First-principles data

Q: What does r²SCAN give for Rb₃NaAuICl₂ in Pm, No. 6?
A: The mean distance from the Na site to its 6 nearest neighbours is 3.167 Å.